First-principles data

## ordered GaTe$_{0.25}$Se$_{0.75}$ [No. 8]
PBE0@PBE results
calculated E$_{g}$^dir: 2.007 eV